Computed values

(001)-oriented o-Hf0.5Zr0.5O2 (Pca2_1) between two shorted SrVO3(001) electrodes terminated by VO2 planes, 8 cation planes thick, ordered alloy, cubic perovskite SrVO3 strained to fit the film, abrupt single-domain model, polarization counted from cubic fluorite by spin-polarized r2SCAN+rVV10 on geometries relaxed without spin (remark: the same calculation in HSE06 missed its lab check; the electrode is strained by up to 6.8%; an electrode reconstructed; sensitive to spin) -> electron barrier Φe at the interface with negative bound polarization charge 2.91 eV, Schottky barrier for electrons ΦBn (P toward the contact) 3.25 eV, hole barrier height for polarization directed away from the interface 1.70 eV, hole SBH at the interface on the head side of the polarization vector 1.36 eV
solid Al3(OMe)3Cl6, molecular crystal in the P21/c structure, primitive cell of 4 formula units by r2SCAN-D4//rev-vdW-DF2 (remark: the same calculation in rev-vdW-DF2 missed its lab check on differences between like compounds; melting and decomposition are ignored; this method overstates metal-organics' vapor pressures, on average over tenfold) -> log₁₀(P_sat/Pa) at 25 °C -1.2, log₁₀(P_sat/Pa) at 75 °C 1.5, log₁₀(P_sat/Pa) at 125 °C 3.4, log₁₀(P_sat/Pa) at 175 °C 4.9, sublimation temperature at 1 Torr vapor pressure 364 K
wurtzite beryllium oxide, vacancy-assisted diffusion of substitutional C on O sites, path: the lowest for long-range travel within one plane, charge 0 by r2SCAN meta-GGA (remark: not checked against measurements) -> diffusion energy barrier 3.06 eV
bare (110)-oriented tungsten surface, ordered monolayer of the alkyne C20H38 (R-C≡CH → RCC* + ½ H2, R = octadecyl), packing density 3.54 molecules/nm², 1 per supercell by rev-vdW-DF2 (remark: this kind of calculation missed its lab check; such changes were mostly too negative) -> work function change upon coating -1.08 eV